Q: What does DFT (r2SCAN) give for SnNi2La2 (C2/c, #15)?
A: The N(EF) with SOC is 0.60 per eV per atom.

Task: estimate the DFT (r2SCAN) result for TiHfCAs (P-6m2, #187).
Answer: N(EF) with SOC 0.62 per eV per atom

Task: estimate the DFT (r2SCAN) result for AuPd3Y2Si4 (P-4m2, #115).
Answer: N(EF) with SOC 0.34 per eV per atom

Task: estimate the DFT (r2SCAN) result for Sn5Ga2In12 (C2/m, #12).
Answer: N(EF) with SOC 0.47 per eV per atom

Q: What does DFT (r2SCAN) give for InAuMg4 (Pmmm, #47)?
A: The N(EF) with SOC is 0.36 per eV per atom.

Q: What does DFT (r2SCAN) give for Pt2Pd3Rh2 (P-1, #2)?
A: The N(EF) with SOC is 1.22 per eV per atom.

Q: What does DFT (r2SCAN) give for InZn2Au2 (I4/mmm, #139)?
A: The N(EF) with SOC is 0.33 per eV per atom.

Task: estimate the DFT (r2SCAN) result for MnIr7 (Fm-3m).
Answer: N(EF) with SOC 0.78 per eV per atom and cohesive energy per atom with spin-orbit coupling (SOC) 6.15 eV per atom